amorphous Ga2O3, O atom (neighbours Ga at 1.84 Å (which has 4 O), Ga at 1.96 Å (5 O), Ga at 2.04 Å (4 O); 2.48 Å from the defect) at an O vacancy (charge 0; the missing O was bonded to 3 Ga; nearest metals Ga at 1.4 Å, Ga at 1.6 Å, Ga at 2.1 Å, Ga at 3.0 Å and Ga at 3.4 Å), 1 eV broadening, energy scale calibrated to ZnO's measured peak / r2SCAN with a full core hole (remark: such values missed their lab check; a learned potential made the glass) / oxygen K-edge XAS onset (0.25 Mb cross-section threshold): 531.91 eV / center of mass of the O K-edge XAS spectrum between 528 and 548 eV: 538.42 eV / O K-edge XAS peak position (1st of 3 peaks): 533.6 eV / O K-edge XAS peak position (peak 2 of 3): 538.6 eV / photon energy at the 3rd of 3 O K-edge absorption maxima: 542.8 eV